Calculated properties

Ge₂RuW [Fm3̄m] by DFT-PBEsol => bulk modulus K 224 GPa